Computed values

Compound & Space group & Theory & Remark & Energy relative to the composition-weighted average of WS$_2$ and WTe$_2$ in their R3m forms [meV/atom] \\
\hline
W$_3$Te$_4$S$_2$ & P1 & rev-vdW-DF2 & doubtful: it includes the strain energy of another functional's geometry & 17.84 \\